DFT results

alpha-quartz SiO2(0001) bearing 9.7 geminal silanol groups per square nanometer, S atom (bonded to O of the surface; accepting an H bond from O) of adsorbed atomic S, surface coverage 0.70 nm⁻² | r²SCAN ΔSCF on r²SCAN+rVV10 geometries (remark: its lab check passed, but had no case like this; at best metastable, as a reacted form is lower) | BE(S 2p3/2) relative to E_vac of the surface prior to adsorption (single-line experimental calibration): 168.04 eV
amorphous 2:3:1 indium-gallium-zinc oxide, Ga atom (bonded to 4 O; 2.97 Å from the defect) at interstitial H (charge -1; as H on metal; nearest metals In at 1.9 Å, In at 1.9 Å, In at 2.8 Å, Ga at 3.0 Å and Ga at 3.1 Å) | DFT-r2SCAN (remark: such values missed their lab check; a learned potential made the glass; usually not the lowest form at this charge; includes a lasting rearrangement of the glass) | ⁷¹Ga quadrupole coupling C_Q (eQV_zz/h): -14.2 MHz | quadrupolar asymmetry: 0.39
(0001) surface of α-Al2O3, hydroxylated with 15.3 bridging OH per nm², reaction O-H* + Y(MeCp)3 → O-Y(MeCp)2* + MeCpH (first ligand exchange), computational cell spanning 1.37 nm^2 | RPBE//r²SCAN+rVV10 (remark: not checked against measurements) | energy of the separated products relative to the separated reactants: 0.88 eV | ΔE_rxn (separated reactants → separated products, best site found): 0.29 eV | ΔE (separated reactants → adsorbed products, before desorption): 1.22 eV | ΔE for desorption of the volatile product: -0.35 eV
2H-molybdenum disulfide [P63/mmc], pair made of C substituting for S and the S vacancy, 2H polytype, at the measured lattice, charge 0, C3v symmetry, local vibrational mode: the highest of 2, 2-fold degenerate | DFT-r2SCAN | harmonic isotopic shift Δν relative to ¹²C on ¹³C labeling of the defect's C atom: -26.9 cm^-1